Calculated properties

intermetallic V$_5$RhPt$_4$(110) surface [P4/mmm, tetragonal], 7.6 Å thick film; DFT (r2SCAN); DOS within ~0.2 eV of E$_F$ 1.228 states/eV per atom
Hf3RhPd2Al3 [P-62m], (10-10) surface, 6.2 Å film; r2SCAN+D3(BJ)-ATM; DOS within ~0.2 eV of E$_F$ 0.908 states/eV per atom
intermetallic Co$_2$Cu$_3$Al$_2$(11$\bar{2}$0) surface [R3m, rhombohedral], 6.5 Å thick film; DFT-PBEsol; DOS within ~0.2 eV of E$_F$ 0.743 states/eV per atom; largest atomic spin magnetic moment 1.773 Bohr magnetons
intermetallic BaZnGa(010) surface [Pnma, orthorhombic], 7.3 Å thick film; vdW-DF2; DOS within ~0.2 eV of E$_F$ 0.829 states/eV per atom
rock-salt CrN [Fm-3m], (001) surface, 18.2 Å film; r2SCAN+rVV10 (remark: not the ground state); DOS within ~0.2 eV of E$_F$ 0.308 states/eV per atom; spin polarisation in the vicinity of the Fermi level 76.81 %; largest atomic spin magnetic moment 2.941 Bohr magnetons
Cr4Al [I4/m]; DFT (LDA); DOS within ~0.2 eV of E$_F$ 0.650 states/eV per atom
intermetallic Mn$_3$Ga$_4$(10$\bar{1}$1) surface [R$\bar{3}$m, rhombohedral], 10.6 Å thick film; HISS; DOS within ~0.2 eV of E$_F$ 0.269 states/eV per atom; spin polarisation in the vicinity of the Fermi level 11.28 %; largest atomic spin magnetic moment 4.384 Bohr magnetons
hafnium tantalum carbide HfTa$_2$C$_2$ [Immm, orthorhombic]; vdW-DF3-opt1; DOS within ~0.2 eV of E$_F$ 0.304 states/eV per atom
intermetallic Mg$_6$AgAl(100) surface [I4/mmm, tetragonal], 11.2 Å thick film; SG4; DOS within ~0.2 eV of E$_F$ 0.424 states/eV per atom
vanadium gold sulfide V$_2$AuS$_4$ [Imm2, orthorhombic], (110) face, 9.2 Å thick film; DFT-PBEsol; DOS within ~0.2 eV of E$_F$ 0.513 states/eV per atom
intermetallic NbAu$_4$ [I4/mmm, tetragonal]; hybrid DFT (HSE06); DOS within ~0.2 eV of E$_F$ 0.384 states/eV per atom
intermetallic Pt$_3$Ga, (101)-cut slab, ~9 Å thick, outermost Pt replaced by Pd; EV93; DOS within ~0.2 eV of E$_F$ 0.684 states/eV per atom
palladium gold tin antimonide PdAuSn$_6$Sb$_2$, (100)-cut slab, approximately 12 Å thick, indexed in the ordered unit cell, with Bi on the outermost Sn sites; DFT (r2SCAN); DOS within ~0.2 eV of E$_F$ 0.449 states/eV per atom
yttrium hafnium nitride YHfN$_2$ [R$\bar{3}$m, rhombohedral], (11$\bar{2}$0) face, 6.5 Å thick film; MVS; DOS within ~0.2 eV of E$_F$ 0.552 states/eV per atom
intermetallic Ag$_2$Cu$_3$(100) surface [P4/mmm, tetragonal], 6.9 Å thick film; DFT-PBEsol; DOS within ~0.2 eV of E$_F$ 0.319 states/eV per atom
intermetallic Mg$_2$Au$_2$Ag [P4/mbm, tetragonal]; DFT (r2SCAN); DOS within ~0.2 eV of E$_F$ 0.317 states/eV per atom
Zr4AgZn [P4/mmm], (110) surface, 9.2 Å film; DFT-PBEsol; DOS within ~0.2 eV of E$_F$ 1.224 states/eV per atom
scandium gallium germanide Sc$_3$Ga$_4$Ge$_2$ [P$\bar{6}$2m, hexagonal]; N12; DOS within ~0.2 eV of E$_F$ 0.430 states/eV per atom
barium lanthanum telluride BaLaTe$_2$ [R$\bar{3}$m, rhombohedral], (11$\bar{2}$0) face, 9.3 Å thick film; DFT-PBEsol; DOS within ~0.2 eV of E$_F$ 0.535 states/eV per atom
intermetallic Au$_3$SnBi$_3$(10$\bar{1}$1) surface [R$\bar{3}$, rhombohedral], 13.6 Å thick film; hybrid DFT (HSE06); DOS within ~0.2 eV of E$_F$ 0.344 states/eV per atom
Mg5Zn4Al4 [I4/m], (101) surface, 11.3 Å film; DFT (r2SCAN); DOS within ~0.2 eV of E$_F$ 0.333 states/eV per atom
Y4AgAl3 [P4/mmm], (110) surface, 10.0 Å film; EV93; DOS within ~0.2 eV of E$_F$ 0.704 states/eV per atom
zirconium monochloride [P$\bar{3}$m1, trigonal], nanosheet, 1 monolayer; HSE06+D3(BJ); DOS within ~0.2 eV of E$_F$ 0.486 states/eV per atom
barium copper phosphide BaCu$_4$P$_2$ [R$\bar{3}$m, rhombohedral]; SG4; DOS within ~0.2 eV of E$_F$ 0.282 states/eV per atom